crystal	symmetry	system	theory	remark	computed electronic band gap [eV]
TaTi3Si4	Pmm2	-	HSE06	-	0.00
CrIr$_3$	#221	-	HSE06	doubtful	0.00
VMoN$_2$	#149	-	HSE06	-	0.00
CoNi$_3$Cu$_2$Sn$_2$	#69	-	PBEsol	-	0.00
SrAg4Sb2	R-3m	-	rev-vdW-DF2	-	0.00
K2PbHfTe4	P2/m, No. 10	P = 0.5 GPa	DD-PBE0	-	0.86
SrZn$_3$O$_4$	#221	-	PBEsol	-	0.00
Ag$_5$Cu	#164	-	optB88-vdW	-	0.00
ordered CGe$_{0.5}$Si$_{2.5}$	#25	-	HISS	-	0.00
CdHg4SeTe4	R3m	+4.5% biaxial strain in the (11-20) plane, other dimensions held	r²SCAN	-	0.00
Zn$_2$HgSe$_2$Te	#8	[100]–[010] shear strain: +2.25%	HSE06	-	0.27
CdI2-type silicon(IV) sulfide	#164	-	HSE06+D3(BJ)	-	2.24